DFT results

Within r2SCAN+rVV10, one Ir atom on free-standing monolayer h-BN with a single B vacancy, at 2% biaxial tension (where it lands) (remark: this method missed its lab check) is found to have a distance from the sheet's mid-plane of 1.05 angstrom.

Cr adatom on free-standing single-layer 1H-MoS2 containing three empty S columns about one ring (adatom at its binding site) was studied in r2SCAN+rVV10 (remark: this method missed its lab check), where its distance from the sheet's mid-plane equals 1.71 angstrom.

one rhenium atom on an unsupported 1T-HfS2 monolayer with two sulfur vacancies, one on each side, at the closest possible distance (adatom at its binding site) was studied in r2SCAN+rVV10 (remark: this method missed its lab check), where its distance from the sheet's mid-plane equals 1.41 angstrom.

Within r2SCAN+rVV10, one Pb atom on free-standing monolayer 1H-WS2 with two neighbouring empty S columns (at the transition state for passing through) is found to have a distance from the sheet's mid-plane of 0.00 angstrom, a Bader charge on the Pb atom of -0.18 e, a Hirshfeld magnetic moment of Pb of 0.00 Bohr magnetons, a total spin moment M_tot of 0 Bohr magnetons, a shortest Pb–W interatomic distance of 2.50 angstrom and a deformation energy of the sheet of 5.23 eV.